DFT results

ordered CaCd0.75Zn0.25Hf2O6 (space group P-1, no. 2), (001) surface plane by r2SCAN => adsorption energy (E_ad) of an intact H2O molecule with the exchange-correlation functional employed -0.72 eV
Li6InN3 (space group Pnma, no. 62) by r2SCAN => net magnetization 0.00 μB/atom
Mg14Cd10Zn3Se26 (space group R3m, no. 160) by r2SCAN => mass density 4.32 g cm⁻³, ΔE vs. competing phases 50 meV/atom, cohesion energy 3.06 eV atom⁻¹
Mg2ScO2(BO3) (space group Pbam, no. 55) by HSE06 => theoretical min. direct gap 6.61 eV